We ran harmonic transition-state theory on rev-vdW-DF2 on Mo(NH)(PF₃)* → MoN(PF₃)* + H* on the Mo/N-terminated β-Mo₂N(001) surface (remark: this method missed its lab check on barriers; the barrier may be far too high, as the path may not begin at the reactant's lowest pose) and found that its decadic logarithm of the forward rate coefficient in s⁻¹ at 200 °C is 0.1, its decadic logarithm of the forward rate coefficient in s⁻¹ at 300 °C is 2.5, its decadic logarithm of the forward rate coefficient in s⁻¹ at 400 °C is 4.2 and its log10 of the backward rate constant in site⁻¹ s⁻¹ at 300 °C and unit coverages is 2.6.